CF$_4$ on the bare tantalum (110) surface, non-dissociative adsorption, θ = 0.81 nm⁻² by r2SCAN+rVV10 (remark: the program warned about an electronic state) => shortest nonbonded distance from adsorbate F to surface Ta 3.61 Å, largest change in C-F bond length on adsorption 0.002 Å